Simulation summary

Li<sub>3</sub>PSe<sub>4</sub> [Pmn2<sub>1</sub>] was studied in DFT (r2SCAN), where its ΔE<sub>f</sub> equals -0.90 eV atom⁻¹.